Within rev-vdW-DF2, Ru(dmbd)(CO)3* → Ru(CH3C(CH)C(CH2)CH3)(CO)3* + H* on Ru(0001) + 3.8 CO/nm² (1.59 nm² cell, dmbd: 2,3-dimethylbutadiene) is found to have a d(C–H) at the transition state for the bond being cleaved of 1.61 Å, an absolute value of the transition-state imaginary frequency, frozen slab of 786 cm-1, a net adsorbate charge at the transition state from Bader analysis of -1.09 e and a ZPE correction to the forward barrier of -0.15 eV.